Calculated properties

r2SCAN+U shifted to the HSE06 gap predicts that FePO4 (Pna2_1, orthorhombic) has a refractive index at long wavelengths of 1.63, an electronic permittivity of 2.67, a refractive index at 589 nm of 1.67, a birefringence at long wavelengths of 0.010, a birefringence at 589 nm of 0.011 and a Abbe number of 23. When FePO4 (heterosite, Pnma) is measured, the refractive index is 1.91 (at 589 nm, greatest principal value, natural mineral, may contain Mn).
r2SCAN shifted to the HSE06 gap predicts that RbCoTiS3 (rubidium cobalt titanium sulfide) (P2_1/m, monoclinic) has a refractive index at long wavelengths of 3.08, an electronic permittivity of 9.51, a refractive index at 589 nm of 2.80, a birefringence at long wavelengths of 1.162, a birefringence at 589 nm of 0.651 and an onset of direct absorption at 1 per μm of 1.00 eV.
r2SCAN+U+rVV10 shifted to the HSE06 gap gives CsZnVCl6 (cesium zinc vanadium chloride) (C2, monoclinic) a refractive index at long wavelengths of 1.72, an electronic permittivity of 2.95, a refractive index at 589 nm of 1.75, a birefringence at long wavelengths of 0.025, a birefringence at 589 nm of 0.032 and a Abbe number of 28.
r2SCAN+rVV10 shifted to the HSE06 gap gives Cs2KSb (cesium potassium antimonide) (P6_3/mmc, hexagonal) a refractive index at long wavelengths of 2.55, an electronic permittivity of 6.51, a refractive index at 589 nm of 2.54, a birefringence at long wavelengths of 0.068, a birefringence at 589 nm of 0.693 and an onset of direct absorption at 1 per μm of 1.21 eV.
r2SCAN+rVV10 shifted to the HSE06 gap predicts that NaTl2In3Br6 (C2/m) has a refractive index at long wavelengths of 2.26, an electronic permittivity of 5.12, a refractive index at 589 nm of 2.45, a birefringence at long wavelengths of 0.028, a birefringence at 589 nm of 0.033 and an onset of direct absorption at 1 per μm of 2.47 eV.
r2SCAN+U shifted to the HSE06 gap gives BaCaWF7 (barium calcium tungsten fluoride) (P2_1/c, monoclinic) a refractive index at long wavelengths of 1.59, an electronic permittivity of 2.52, a refractive index at 589 nm of 1.60, a birefringence at long wavelengths of 0.009, a birefringence at 589 nm of 0.008 and a Abbe number of 62.
r2SCAN shifted to the HSE06 gap + SOC gives Ba2Ca2BiAsO (I4mm, tetragonal) a refractive index at long wavelengths of 2.99, an electronic permittivity of 8.95, a refractive index at 589 nm of 3.29, a birefringence at long wavelengths of 0.374, a birefringence at 589 nm of 0.049 and an onset of direct absorption at 1 per μm of 0.49 eV.
r2SCAN+rVV10 shifted to the HSE06 gap gives C20H12F4N2 (P2_1/c, monoclinic) a refractive index at long wavelengths of 1.95, an electronic permittivity of 3.80, a refractive index at 589 nm of 2.12, a birefringence at long wavelengths of 0.672, a birefringence at 589 nm of 0.943 and an onset of direct absorption at 1 per μm of 3.12 eV.
r2SCAN+rVV10 shifted to the HSE06 gap gives C8H7NO2 (P2_1, monoclinic) a refractive index at long wavelengths of 1.89, an electronic permittivity of 3.56, a refractive index at 589 nm of 1.99, a birefringence at long wavelengths of 0.503, a birefringence at 589 nm of 0.612 and a Abbe number of 9.9.
r2SCAN shifted to the HSE06 gap gives InAlO3 (indium aluminum oxide) (Pnma, orthorhombic) a refractive index at long wavelengths of 1.93, an electronic permittivity of 3.72, a refractive index at 589 nm of 1.96, a birefringence at long wavelengths of 0.021, a birefringence at 589 nm of 0.021 and a Abbe number of 40.
r2SCAN shifted to the HSE06 gap gives Sr2AgAuO4 (strontium silver gold oxide) (C2/m, monoclinic) a refractive index at long wavelengths of 2.30, an electronic permittivity of 5.28, a refractive index at 589 nm of 2.48, a birefringence at long wavelengths of 0.497, a birefringence at 589 nm of 0.723 and a Abbe number of 7.0.
r2SCAN shifted to the HSE06 gap gives Ca2B2O5 (P2_1/c, monoclinic) a refractive index at long wavelengths of 1.64, an electronic permittivity of 2.70, a refractive index at 589 nm of 1.66, a birefringence at long wavelengths of 0.057, a birefringence at 589 nm of 0.060 and a Abbe number of 66.